Formula & Space group & Case & Theory & Remark & Result & experiment \\
\hline
BaCaZnAu2 & I-4m2 & - & MS2 & - & density of states within about 0.2 eV of the Fermi level 0.591 states/eV per atom & - \\
CaZrIr$_{2}$ & P4/mmm, tetragonal & - & PBEsol & doubtful & density of states within about 0.2 eV of the Fermi level 0.380 states/eV per atom; mean Fermi velocity 5.338 10⁵ m/s & - \\
Sc$_{2}$RuAgC & P4/mmm, tetragonal & - & PBEsol & - & density of states within about 0.2 eV of the Fermi level 0.611 states/eV per atom; shear modulus (Hill average) 71.75 GPa; Young's modulus (Hill average) 184.1 GPa; elastic constant C11 252.2 GPa; elastic constant C12 29.98 GPa; elastic constant C13 83.92 GPa & - \\
Pt$_{3}$Se$_{4}$Te$_{2}$ & P3m1, trigonal & under 2 GPa pressure & r²SCAN+rVV10 & - & density of states within about 0.2 eV of the Fermi level 0.299 states/eV per atom & - \\
Au$_{2}$PtZn$_{4}$ & R$\bar{3}$m, rhombohedral & - & LDA & - & density of states within about 0.2 eV of the Fermi level 0.224 states/eV per atom & - \\
delafossite CuFeO$_{2}$ & - & - & BEEF-vdW & - & density of states within about 0.2 eV of the Fermi level 0.590 states/eV per atom; mean Fermi velocity 1.392 10⁵ m/s; spin polarisation near the Fermi level -24.05 %; largest spin moment on one atom 3.929 μB & ordered moment 4.4 μB (delafosite, for Fe) \\
ScZrCo$_{4}$ & F$\bar{4}$3m, cubic & - & r2SCAN & - & density of states within about 0.2 eV of the Fermi level 1.023 states/eV per atom; Drude plasma energy (mean over directions) 3.200 eV; resistivity times mean free path, ρλ (mean over directions) 11.41 10⁻¹⁶ Ω m² & - \\
BaRh2Ga & R-3m & - & r2SCAN & - & density of states within about 0.2 eV of the Fermi level 0.669 states/eV per atom; mean Fermi velocity 3.864 10⁵ m/s; Drude plasma energy (mean over directions) 3.821 eV; Drude plasma energy (in the basal plane) 4.522 eV; resistivity times mean free path, ρλ (mean over directions) 16.96 10⁻¹⁶ Ω m²; resistivity times mean free path, ρλ (in the basal plane) 12.24 10⁻¹⁶ Ω m² & - \\
La$_{3}$ScS$_{4}$ & Cmmm, orthorhombic & at the lattice parameters of La$_{3}$YS$_{4}$ & r2SCAN & - & density of states within about 0.2 eV of the Fermi level 0.566 states/eV per atom & - \\
D03 Mn$_{3}$Ga & Fm$\bar{3}$m, cubic & - & WC & not the ground state & density of states within about 0.2 eV of the Fermi level 1.152 states/eV per atom; mean Fermi velocity 1.466 10⁵ m/s; spin polarisation near the Fermi level 48.96 %; largest spin moment on one atom 2.573 μB & Mn3Ga (D0_22, I4/mmm): ordered moment 3.29 μB (for Mn, 2b site, total magnitude, tilted 21 deg from c-axis, neutron diffraction) \\
TiRu$_{3}$ & Pm$\bar{3}$m, cubic & - & LDA & - & density of states within about 0.2 eV of the Fermi level 1.190 states/eV per atom; mean Fermi velocity 4.263 10⁵ m/s & - \\
La2CuAg & R3m & - & mBEEF & - & density of states within about 0.2 eV of the Fermi level 1.300 states/eV per atom; mean Fermi velocity 1.823 10⁵ m/s & - \\
Zr2WSi2 & P4/mbm & - & r²SCAN+SOC & - & density of states within about 0.2 eV of the Fermi level 0.278 states/eV per atom & - \\
CaFe$_{2}$Al$_{3}$ & P4/mmm, tetragonal & at the lattice parameters of CaRu$_{2}$Al$_{3}$ & r²SCAN+SOC & - & density of states within about 0.2 eV of the Fermi level 0.505 states/eV per atom; largest spin moment on one atom 2.379 μB; largest orbital moment on one atom, in size 0.043 μB & - \\
Ag4Pd4Ge & I4/mmm & - & r2SCAN & - & density of states within about 0.2 eV of the Fermi level 0.382 states/eV per atom & - \\
SnSi7 & P3m1 & -2.4% uniaxial strain along [1-100] & PBEsol & - & density of states within about 0.2 eV of the Fermi level 0.098 states/eV per atom; energy relative to the unstrained cell 3.864 meV/atom; uniaxial stress, positive in tension -2.610 GPa & - \\